Si(100)(2×1) with 0.5 ML OH and 0.5 ML H paired on each dimer, with OH confined to one side of the row, Ti atom (bonded to 4 Br, and to O of the surface) of intact adsorbed TiBr4, coverage = 0.85/nm2; r²SCAN ΔSCF on r²SCAN+rVV10 geometries (remark: not checked against measurements; the surface is metastable, as it has a lower form; less sure, as electrons probably drifted into a level that the hole pulls down; less sure for a transition metal in a compound); Ti 2p3/2 CLS relative to Ti coordinated to 4 Br in an isolated TiBr$_4$ molecule -2.80 eV; final-state contribution to the Ti 2p3/2 core-level shift relative to Ti bonded to 4 Br in gas-phase TiBr$_4$ -2.43 eV
TiO$_2$(001) (anatase, hydroxylated, terminal OH at 4.7 nm⁻²), Ti atom (in ClHOTi; bonded to O and Cl, and to 2 O of the surface) of the adsorbed product of the step (O)2TiCl2* + H2O → (O)2TiCl(OH)* + HCl (earlier: TiCl4 binds at O-H and loses Cl as HCl, then the grafted group loses Cl as HCl to another O-H), coverage = 0.78/nm2; r²SCAN ΔSCF on r²SCAN+rVV10 geometries (remark: not checked against measurements; the real surface's full reconstruction is left out; the product may have lower forms; less sure for a transition metal in a compound); Ti 2p3/2 CLS relative to Ti coordinated to 4 Cl in an isolated TiCl$_4$ molecule -1.92 eV; Ti 2p3/2 BE shift, initial-state part (reference: Ti bonded to 4 Cl in gas-phase TiCl$_4$) -0.99 eV; final-state contribution to the Ti 2p3/2 core-level shift relative to Ti bonded to 4 Cl in gas-phase TiCl$_4$ -0.93 eV
bare C54-TiSi2(001), surface Ti atom (bonded to 8 Si, and to Cl of the adsorbate; 0.1 Å above the adsorbate-free surface's top heavy atom; one of 2 alike) beside intact adsorbed MoOCl4, coverage 0.64 per nm²; PBEsol ΔSCF on r²SCAN+rVV10 geometries (remark: its lab check passed, but had no case like this; the thin slab distorts; the surface is metastable, as it has a lower form; partly dissociated, with a bond stretched by over 18%; at best metastable, as a reacted form is lower); Ti 2p3/2 binding energy shift relative to the substrate peak 0.61 eV
TiN(111), with a full layer of O in the places of the next N, and H on one O in three, surface Ti atom (bonded to 3 O and 3 N, and to C of the adsorbate; 0.9 Å below the adsorbate-free surface's top heavy atom) beside intact adsorbed CF2, coverage 1.08 per nm²; RPBE ΔSCF on r²SCAN+rVV10 geometries (remark: its lab check passed, but had no case like this; an idealized termination; at best metastable, as a reacted form is lower); Ti 2p3/2 binding energy shift relative to the substrate peak 0.21 eV